Crystal	Symmetry	Method	Remark	Pugh's ductility index (B/G)	v$_{l}$ [km s⁻¹]	Transverse acoustic velocity [km s⁻¹]	Average sound velocity [km s⁻¹]	Debye temperature (Θ$_{D}$) [K]	Minimum lattice contribution to the thermal conductivity [W/m·K]
Sc$_{4}$CoNi$_{2}$Rh	R$\bar{3}$m	r²SCAN	metallic, and in good metals electrons carry most of the heat	1.93	5.59	3.09	3.45	407	1.0
HoPt$_{3}$	Pm$\bar{3}$m	r²SCAN	metallic, and in good metals electrons carry most of the heat	2.42	4.04	2.09	2.34	271	0.69
Hf$_{2}$Be$_{17}$	P6$_{3}$/mmc	r²SCAN	metallic, and in good metals electrons carry most of the heat	0.84	8.44	5.72	6.24	886	2.5
MnPt$_{6}$Al	P4/mmm	r²SCAN	metallic, and in good metals electrons carry most of the heat	2.73	4.48	2.22	2.49	302	0.82
Sc$_{2}$SnSe$_{4}$	Fd$\bar{3}$m	r2SCAN+rVV10	-	12.8	3.65	0.97	1.11	110	0.34
Sr3Zr2O7	I4/mmm	r²SCAN	-	1.75	6.92	3.94	4.38	529	1.4
NbNiRh	Amm2	r²SCAN	metallic, and in good metals electrons carry most of the heat	3.43	5.64	2.59	2.91	360	1.0
Zr$_{2}$GeSi	P2$_{1}$/m	r²SCAN	metallic, and in good metals electrons carry most of the heat	1.63	6.29	3.65	4.05	459	1.1
K4BeAs2	R-3m	r2SCAN+rVV10	-	2.27	3.62	1.91	2.13	197	0.40
FePdPt$_{4}$	P4/mmm	r²SCAN	metallic, and in good metals electrons carry most of the heat	3.18	4.35	2.05	2.30	279	0.78
BaNiIr$_{2}$	R$\bar{3}$m	r²SCAN	-	2.42	3.90	2.01	2.25	236	0.55
Ba$_{5}$P$_{5}$I$_{3}$	C2/m	r2SCAN+rVV10	metallic, and in good metals electrons carry most of the heat	2.04	3.40	1.85	2.07	188	0.37
Ba$_{2}$LaCu$_{2}$TaO$_{8}$	P4/mmm	r²SCAN	-	1.76	5.75	3.27	3.63	453	1.2
Pd$_{6}$PtGa$_{2}$	Fmmm	r²SCAN	metallic, and in good metals electrons carry most of the heat	4.45	4.36	1.81	2.05	248	0.74
VPd$_{2}$Pt$_{3}$	P2$_{1}$/m	r²SCAN	metallic, and in good metals electrons carry most of the heat	2.49	4.68	2.39	2.68	326	0.88
cubic SnP$_{2}$O$_{7}$	Pa$\bar{3}$	r²SCAN	-	4.90	6.59	2.64	2.99	368	1.1